At the PBEsol level, Cs2Cu2TiSe4 in P42/mcm (-1% biaxial strain in the (001) plane) shows a computed Eg of 1.2 eV. At the PBE level, tetragonal ordered Cd₂Sn₀.₅Si₀.₅O₄ in I4̄ shows a computed Eg of 0.8 eV.